First-principles data

Q: What does PBEsol give for an arsenic atom occupying a silicon lattice site (As_Si) (site 2 of 2) in tetragonal YSi3 in I4/mmm (substituted fraction x = 1/24)?
A: The energy of substitution is 0.07 eV.

Q: What does rVV10 give for a chlorine atom occupying a selenium lattice site (Cl_Se) (site 1 of 7) in triclinic ZrSn3SSe7 in P1 (substituted fraction x = 1/14)?
A: The energy of substitution is -1.61 eV.

Task: estimate the LDA result for P substituting for As (next to 3 Hf and 3 Y) in Y5Hf3As8 in R-3m (1 in 16) (remark: doubtful: it includes the strain energy of another functional's geometry).
Answer: energy of substitution -0.31 eV

Q: What does PBEsol give for a silicon atom occupying an indium lattice site (Si_In) in tetragonal Ba4In2O in I41/amd (substituted fraction x = 1/8)?
A: The energy of substitution is 0.54 eV.

Q: What does r2SCAN+rVV10 give for a lanthanum atom occupying a tantalum lattice site (La_Ta) in beta-TaNO (substituted fraction x = 1/8) (remark: doubtful: it includes the strain energy of another functional's geometry)?
A: The energy of substitution is 2.77 eV.

Q: What does PBEsol give for Se substituting for As in MgHgSi2As4 in I-4 (1 in 20)?
A: The energy of substitution is 0.28 eV.

Task: estimate the PBEsol result for a selenium atom occupying a tellurium lattice site (Se_Te) (site 3 of 5) in monoclinic TlGe3SbTe5 in Cm (substituted fraction x = 1/15).
Answer: energy of substitution -0.15 eV

Task: estimate the PET-OMat-S (machine-learned potential) result for a rubidium atom occupying a cesium lattice site (Rb_Cs) in tetragonal Cs2PdH2 in I4/mmm (substituted fraction x = 1/10).
Answer: energy of substitution 0.05 eV

Task: estimate the PET-OMat-S (machine-learned potential) result for a cadmium atom occupying an antimony lattice site (Cd_Sb) in orthorhombic Pd7SnSb2 in Fmmm (substituted fraction x = 1/6).
Answer: energy of substitution 0.61 eV

Task: estimate the r2SCAN+D3(BJ)-ATM result for a cadmium atom occupying an indium lattice site (Cd_In) (site 2 of 6) in trigonal In6Se5S in P3m1 (substituted fraction x = 1/18).
Answer: energy of substitution 1.04 eV

Task: estimate the PBEsol result for an aluminum atom occupying a germanium lattice site (Al_Ge) in tetragonal LaAg2SnGe in I4mm (substituted fraction x = 1/5).
Answer: energy of substitution 0.11 eV

Q: What does rVV10 give for a tungsten atom occupying an arsenic lattice site (W_As) in monoclinic Sb2AsS2 in C2/m (substituted fraction x = 1/6)?
A: The energy of substitution is 3.46 eV.

Q: What does r2SCAN give for an yttrium atom occupying a strontium lattice site (Y_Sr) (16-fold site) in monoclinic Sr3Ag11 in C2/m (substituted fraction x = 1/6)?
A: The energy of substitution is 0.10 eV.

Q: What does MACE-MPA-0 (machine-learned potential) give for a cadmium atom occupying a bismuth lattice site (Cd_Bi) (site 3 of 4) in triclinic Bi4Ta2O11 in P-1 (substituted fraction x = 1/8)?
A: The energy of substitution is 0.81 eV.

Q: What does r2SCAN+D3(BJ) give for Cl substituting for S in BaAu2SnS4 in I222 (1 in 16) (remark: doubtful: it includes the strain energy of another functional's geometry)?
A: The energy of substitution is 0.35 eV.

Q: What does r2SCAN+D3(BJ) give for a chlorine atom occupying an oxygen lattice site (Cl_O) (site 1 of 3) in orthorhombic V3O7 in Pmmn (substituted fraction x = 1/28)?
A: The energy of substitution is 1.30 eV.